Computed values

With HSE06, with r²SCAN's spin-orbit correction, we obtain for hexagonal CaIn2P2 (P63/mmc) (light: sun, lifetime: 1, gap: HSE06, bands: semilocal) a calculated cell absorber E_g of 1.12 eV.